Task: estimate the r²SCAN+rVV10 result for a neutral Bi-on-Br antisite in a sheet of BiSeBr (36 atoms per supercell).
Answer: net spin magnetic moment per cell 2 μ_B

Q: What does HISS give for a P-for-S substitution (site 1 of 3) in In5Ga3Se5S3 in P3m1 (1 in every 9 substituted) (remark: doubtful)?
A: The net spin magnetic moment per cell is 1 μ_B.

Task: estimate the DD-RSH-CAM result for a N-for-S substitution (site 3 of 4) in LiMoS2 in P-1 (1 in every 24 substituted) (remark: doubtful).
Answer: net spin magnetic moment per cell 1 μ_B

Task: estimate the LDA result for a neutral Te-on-W antisite in WMoSe3Te in P-6m2 (48 atoms per supercell) (remark: doubtful).
Answer: net spin magnetic moment per cell 0.260 μ_B and largest atomic spin magnetic moment 0.071 μ_B

Task: estimate the r²SCAN+D3(BJ) result for a Cl-for-S substitution (site 4 of 4) in PbZnS2 in P3m1 (1 in every 16 substituted) (remark: doubtful).
Answer: net spin magnetic moment per cell 0.997 μ_B and largest atomic spin magnetic moment 0.150 μ_B

Task: estimate the r²SCAN+rVV10 result for a neutral Rb vacancy (8-fold site) in Rb4MnBr6 in R-3c (44 atoms per supercell).
Answer: net spin magnetic moment per cell 19 μ_B and largest atomic spin magnetic moment 4.514 μ_B

Task: estimate the MS0 result for an I-for-Po substitution in FrYPo2 in P63/mmc (x_I = 25%) (remark: doubtful: the moment doesn't fit the electron count, so bands are partly filled on this k-mesh).
Answer: net spin magnetic moment per cell 0.611 μ_B and largest atomic spin magnetic moment 0.351 μ_B

Q: What does MVS give for neutral interstitial Ti in ZrTiGe4O12 in C2 (36 atoms per supercell)?
A: The net spin magnetic moment per cell is 0.000 μ_B and the largest atomic spin magnetic moment is 0.870 μ_B.

Task: estimate the PBEsol result for Bi substituting for Hf (site 2 of 2) in HfSnO4 in Pmmm (1 in 4) (remark: doubtful).
Answer: net spin magnetic moment per cell 0.347 μ_B and largest atomic spin magnetic moment 0.056 μ_B

Task: estimate the SOGGA11 result for Sc substituting for Ti in TiCoPtAl in R3m (1 in 8) (remark: doubtful: the moment doesn't fit the electron count, so bands are partly filled on this k-mesh).
Answer: net spin magnetic moment per cell 0.556 μ_B and largest atomic spin magnetic moment 1.237 μ_B

Task: estimate the PBEsol result for As substituting for Te in Mg2Cd2Se3Te in R3m (1 in 4) (remark: doubtful: the moment doesn't fit the electron count, so bands are partly filled on this k-mesh).
Answer: net spin magnetic moment per cell 0.556 μ_B and largest atomic spin magnetic moment 0.148 μ_B

Task: estimate the vdW-DF2 result for a neutral Os interstitial in BaOsCoO6 in P312 (27-atom cell).
Answer: net spin magnetic moment per cell 3 μ_B and largest atomic spin magnetic moment 1.467 μ_B

Q: What does HSE12s give for a Fe-for-Ir substitution in CaIrO3 in Cmcm (1 in every 6 substituted)?
A: The net spin magnetic moment per cell is 1 μ_B and the largest atomic spin magnetic moment is 4.237 μ_B.

Q: What does RS-DDH give for a Mg-for-Al substitution (site 4 of 5) in ordered In0.375Al0.625N in Cm (1 in every 10 substituted) (remark: doubtful)?
A: The net spin magnetic moment per cell is 1 μ_B.

Q: What does LDA give for a P-for-O substitution (4-fold site) in YAlO3 in Pnma (x_P = 4.17%)?
A: The net spin magnetic moment per cell is 1.002 μ_B and the largest atomic spin magnetic moment is 0.291 μ_B.

Q: What does HSE06 give for a Sn-for-Ni substitution (site 1 of 2) in SrNi4O8 in R-3m (1 in every 8 substituted)?
A: The net spin magnetic moment per cell is 4 μ_B and the largest atomic spin magnetic moment is 0.908 μ_B.

Q: What does optB86b-vdW give for Ni substituting for Cr in NaCaCrH6 in F-43m (1 in 4) (remark: doubtful: the moment doesn't fit the electron count, so bands are partly filled on this k-mesh)?
A: The net spin magnetic moment per cell is 8.605 μ_B and the largest atomic spin magnetic moment is 2.619 μ_B.

Task: estimate the AM05 result for a neutral Ga vacancy (site 1 of 4) in Ga3As2Sb in R3 (24 atoms per supercell) (remark: doubtful).
Answer: net spin magnetic moment per cell 0.200 μ_B and largest atomic spin magnetic moment 0.034 μ_B

Q: What does r2SCAN give for a Pt-for-vanadium substitution in high-pressure delta-V2O5 (1 in every 8 substituted)?
A: The net spin magnetic moment per cell is 1 μ_B and the largest atomic spin magnetic moment is 0.403 μ_B.

Task: estimate the r²SCAN+rVV10 result for a La-for-Ti substitution in anatase TiO2 (1 in every 10 substituted).
Answer: net spin magnetic moment per cell 1 μ_B and largest atomic spin magnetic moment 0.201 μ_B

Task: estimate the r2SCAN result for a Ba-for-La substitution in m-LaNbO4 (1 in every 4 substituted).
Answer: net spin magnetic moment per cell 1 μ_B and largest atomic spin magnetic moment 0.084 μ_B

Q: What does LDA give for a Cl-for-Se substitution (site 3 of 7) in InGa7TeSe7 in P3m1 (1 in every 21 substituted) (remark: doubtful)?
A: The net spin magnetic moment per cell is 0.000 μ_B and the largest atomic spin magnetic moment is 0.000 μ_B.

Task: estimate the r2SCAN result for a Mo-for-Pd substitution in B2 PdCu in Pm-3m (1 in every 16 substituted) (remark: doubtful).
Answer: net spin magnetic moment per cell 2.731 μ_B and largest atomic spin magnetic moment 1.533 μ_B

Q: What does r²SCAN+rVV10 give for a Pd-for-Cu substitution in stannite Cu2CdSnSe4 in I-42m (1 in every 8 substituted) (remark: doubtful)?
A: The net spin magnetic moment per cell is 0.333 μ_B and the largest atomic spin magnetic moment is 0.138 μ_B.